At the vdW-DF level, the (001) facet of W$_{2}$P$_{3}$ (C2/m) (slab thickness = 7.6 Å) shows a work function of 4.66 eV. At the PBEsol level, the (100) facet of In$_{3}$SnBi (C2/m) (slab thickness = 11.4 Å) shows a work function of 4.06 eV. According to r2SCAN, the (10$\bar{1}$0) facet of Ti$_{2}$Co$_{3}$Ga (P$\bar{3}$m1) (slab thickness = 7.1 Å) (remark: doubtful) has a work function of 4.10 eV. At the PBEsol level, the (001) facet of Zr$_{3}$NbBi (C2/m) (slab thickness = 11.0 Å) shows a work function of 4.17 eV. According to PBEsol, the (001) facet of V$_{2}$Rh$_{3}$ (Immm) (slab thickness = 6.9 Å) has a work function of 4.30 eV. According to LDA, a sheet of ZrSeHI (R3m) (N = 3 layers) (remark: doubtful) has a work function of 3.04 eV. At the PBEsol level, the (100) facet of Zr$_{2}$PdGe$_{2}$ (P4/mbm) (slab thickness = 9.9 Å) shows a work function of 3.57 eV. According to r2SCAN, a (100) film of Mn$_{2}$AlSi (≈8-Å-thick layer, indices in the ordered crystal's lattice basis) has a work function of 4.53 eV.